Simulation summary

α-cristobalite SiO₂(101) slab bearing 4.9 single silanols (≡Si-OH) per square nanometer of surface, loss peak (mostly the O-H stretch of weakly hydrogen-bonded OH bonded to Si) in the infrared difference spectrum (after less before, reacting groups only, field normal to the surface, 20 cm-1 line width) of the step O-HfCl3* + iPrOH → O-HfCl2(OiPr)* + HCl (earlier: HfCl4 binds at O-H and loses Cl as HCl), 1.6 nm² cell
functional: r2SCAN+rVV10
remark: such values missed their lab check in r2SCAN+rVV10; the product may have lower forms
harmonic normal-mode frequency: 3781 cm^-1